First-principles data

- Ga3AlNSb3 [Pmm2, #25]: r2SCAN density of states within about 0.2 eV of the Fermi level 0.118 states/eV per atom
- HI3 [P21/m, #11], at 1.5 gigapascals: r2SCAN+D3(BJ) volume 33 Å³/atom
- FeCoSi [Pnma, #62]: HSE06 magnetic moment 1.2 μB/atom
- Co2NiCu2Al5 [Cm]: r2SCAN density 5.608 g/cm³, mean distance to the nearest neighbour 2.404 Å, lattice constant a 11.69 Å, lattice constant b 4.007 Å, lattice constant c 6.645 Å, β of the conventional cell 123.4 °
- Hf3TaBi2As2 [P3m1], on the lattice of Hf3ZrBi2As2: HSEsol density of states within about 0.2 eV of the Fermi level 0.291 states/eV per atom
- ZnSc2O [R-3m, #166]: HSE12 bulk modulus 109 GPa
- CsYMnCl6 [P-31m, #162]: LDA (remark: doubtful: it includes the strain energy of another functional's geometry) formation energy -1.9 eV/atom
- AgCdSbS4 [I-4, #82]: r2SCAN+D3(BJ) hole mass (harmonic mean over directions) 1.016 m_e
- Mg2Sc2O5 [P63/mmc, #194]: rigid-ion Morse (force field) (remark: without LO-TO splitting) highest zone-center phonon 927 cm-1
- Ca2Nb2SnGe [Cmcm, #63]: HSE06 density of states within about 0.4 eV of the Fermi level 0.522 states/eV per atom
- AgCuSe [P63/mmc]: r2SCAN theoretical band gap 0.0 eV
- V2InO6 [C2/m, #12], +0.75% equibiaxial strain in (001): PBEsol density of states within about 0.2 eV of the Fermi level 0.377 states/eV per atom, spin polarisation near the Fermi level 89.16 %, largest spin moment on one atom 0.501 μB, energy relative to the unstrained cell 1.017 meV/atom, mean in-plane stress, positive in tension 2.195 GPa
- Ag2HgGeSe4 [Pmn21, #31]: PBEsol formation energy -0.2 eV/atom
- CdGa4Sb4S [R3m, #160], uniaxial strain ∥ [11-20]: +0.8%: WC energy relative to the unstrained cell 0.385 meV/atom, uniaxial stress, positive in tension 0.560 GPa
- Y4Hf3Si3O18 [Cm, #8], at the lattice parameters of Y4Hf3Ti3O18: r2SCAN0 theoretical smallest direct gap 6.311 eV
- Ti2Ni3Cu3 [R32, #155]: LDA (VWN) theoretical band gap 0.0 eV